r2SCAN ΔSCF on r2SCAN+rVV10 geometries run on hydroxylated (-111) face of monoclinic-phase ZrO2 bearing 4.5 bridging OH groups per square nanometer, O atom (bonded to O and 3 Zr of the surface) of adsorbed atomic O, at a coverage of 0.75/nm² (remark: its lab check passed, but had no case like this; a bond of the surface opens) finished: initial-state part of the O 1s shift (relative to the substrate's own line) = 1.93 eV